Simulation summary

Within vdW-DF2, atomic H adsorbed on bare CoSi2(111), ending in a Si-Co-Si trilayer (coverage 0.91 per nm²) is found to have a shortest bond from adsorbate H to surface Co of 1.66 Å. SiH₃(NiPr₂) on unpassivated, bare Co(0001) (coverage 1.19 per nm², intact) was studied in r2SCAN+rVV10 (remark: at best metastable, as a reacted form is lower in r2SCAN+rVV10), where its shortest bond from adsorbate H to surface Co equals 2.00 Å, its largest change in C-H bond length on adsorption equals 0.049 Å, its largest change in C-N bond length on adsorption equals -0.022 Å and its largest change in Si-N bond length on adsorption equals 0.020 Å.